Computed values

[PBEsol + Landauer transport] W at the Σ3 (111) symmetric tilt boundary about [1-10] in bcc Mo, substitutional at Mo site, 2.91 solute atoms/nm² (remark: the same calculation in r2SCAN missed its lab check on pure metals' clean boundaries; the solute hardly binds there; the solute's site lies off the boundary plane; may not be converged): excess specific resistance relative to the clean boundary = 0.013 fΩ m², resistance-area product = 0.785 fΩ m², average reflection probability R = 49.6 %, conductance per area from the Landauer formula = 0.6312 ×10¹⁵ S/m²
[r²SCAN] ZnO (P63mc) with Zr on 1.39% of the Zn sites (5.9×10²⁰ cm⁻³), periodic array of neutral dopants, at the undoped r2SCAN lattice (remark: the same calculation in HSE06 missed its lab check): SOC-induced change in the optical effective mass (undoped host, rigid-band approximation, same electron concentration) = 0.0 %
[r2SCAN+rVV10 with HSE06 band edges] rhombohedral MoS2, Cr interstitial defect (remark: a lower state may be missing; a charge may not be stable): ZPL of the conduction-band-to-defect transition (initial charge state +2) = 1.19 eV, reorganization energy for electron capture by the q = +2 defect = 0.04 eV, emission bandwidth at 300 K for electron capture by a center of charge +2 = 0.11 eV
[RPBE//rev-vdW-DF2] the reaction Al(CH3CH(CH2)CH3)3* → Al(CH3CH(CH2)CH3)2* + CH3CH(CH2)CH3* on Al-terminated θ-CuAl2(001) (remark: no saddle, as the path falls straight to the products): energy of the highest point on the proposed path relative to the gas-phase reactant = 0.61 eV
[HSE06-D3(BJ)//r2SCAN+rVV10] MgCl2(10-14), reaction Mg(C2H5)* + Cl* → Mg vacancy + MgCl(C2H5)(g) at a top Mg atom (originally bonded to 5 Cl), 1.56 nm² cell (remark: not checked against measurements): ΔE_des of the etch product = 2.93 eV
[PBE0-D3(BJ)] gas-phase reaction CrO2Br2 → CrO2Br + Br: enthalpy of bond dissociation at 298 K = 228.0 kJ/mol, entropy of reaction at 298 K and 1 bar = 149 J/(mol K)
[HSE06] Lu2NiSn6 in Cmmm, r2SCAN cell and atomic positions, with b > c > a: ρ₀λ product along a (constant mean free path approximation) = 13.2 ×10⁻¹⁶ Ω m², ρλ along the b axis at constant λ = 40.5 ×10⁻¹⁶ Ω m², c-axis ρ₀λ figure of merit in the constant-mean-free-path approximation = 16.7 ×10⁻¹⁶ Ω m², ρλ product (constant mean free path, from the direction-averaged conductivity) = 18.7 ×10⁻¹⁶ Ω m²
[LAK ΔSCF on r2SCAN geometries] amorphous In-Ga-Zn-O (In:Ga:Zn = 1:1:2), O atom (neighbours Zn at 1.88 Å (which has 3 O), Zn at 1.98 Å (4 O), Zn at 2.07 Å (4 O), In at 2.17 Å (6 O); 3.48 Å from the defect) at an O vacancy holding one H (charge -1; as H on metal; the missing O was bonded to 2 In and 2 Zn; nearest metals In at 1.7 Å, Zn at 1.9 Å, Zn at 2.0 Å, Zn at 2.6 Å and Zn at 3.3 Å) (remark: not checked against measurements; a learned potential made the glass; it may ionize in a larger cell; metals trap two of the electrons, and in HSE06 such forms are almost never as stable as charge +1; includes a lasting rearrangement of the glass; without the cell's charged background, about 0.2 eV higher per unit of positive charge): XPS chemical shift ΔEb of the O 1s level relative to its mean in the defect-free film = 0.16 eV
[r2SCAN+rVV10] bare W(110), bis(cyclopentadienyl)dimethylhafnium adsorbed on a full inhibitor layer of acetic acid (bound by AcOH → C2H3O2* + ½ H2; 7.4 per nm²), 1.48 nm² cell (remark: not checked against measurements): molecular adsorption energy (negative if bound) = -0.50 eV
[r2SCAN+rVV10] wurtzite AlN with Mg on 12.5% of the cation sites and Mo on 4.17% of the cation sites, stress-free, one quasi-random Al40Mg6Mo2N48 cell (remark: this method missed its lab check): high-frequency dielectric constant perpendicular to the c axis = 4.69, high-frequency dielectric constant parallel to the c axis = 5.13
[HSE06] β-Ga2O3, O-site C, O site in a shell of 3 Ga, mean radius 1.87 Å, charge states 0 and -1 with net moments of 0 μB and 1 μB respectively (remark: one vibration describes it poorly; from an extrapolated curve; such values missed their lab check): SHR in charge state -1, from the geometry of charge state 0 = 72
[r²SCAN] interstitial H near the a-HfO2/a-Al2O3 interface, host a-Al2O3, depth from interface 2: 1.9 Å, bonded neighbors: 1 O at q = +1, 2 Hf at q = -1 (remark: one site in one model; a metastable level in HSE06; the H stays a proton, with its electrons on the stack's own atoms; the same calculation in HSE06 missed its lab check): defect level (+1/0) above EV of a-HfO2 = 3.64 eV